| formula | system | functional | shortest nonbonded distance from adsorbate H to surface As [Å] |
|---|---|---|---|
| aniline adsorbed on GaAs(100)-(2×2), ending in As dimers with one H each | coverage 0.78 per nm², intact | r2SCAN+rVV10 | 2.95 |